Computed values

[r²SCAN] monoclinic Zr₂Ti₃Co₂ (C2/m, no. 12): E_f = -0.1 eV/atom
[r²SCAN] tetragonal Sr₂Rh₄IrSn₃ (P4̄m2, no. 115): E_f = -0.5 eV/atom
[r²SCAN] triclinic LiCeCuCl₆ (P1̄, no. 2): E_f = -1.8 eV/atom
[r²SCAN] hexagonal Hf₂PdP₂ (P6₃/mmc, no. 194): E_f = -1.1 eV/atom
[r²SCAN] orthorhombic MgPd₅Au₂ (Pbam, no. 55): E_f = -0.3 eV/atom
[r2SCAN+rVV10] monoclinic Ba₆BiTe₂At₃ (C2/m, no. 12): E_f = -1.7 eV/atom
[r²SCAN] orthorhombic YSc₂Ni₄Ge₄ (Immm, no. 71): E_f = -0.8 eV/atom
[r²SCAN] orthorhombic NpPuS₃ (Pnma, no. 62): E_f = -2.2 eV/atom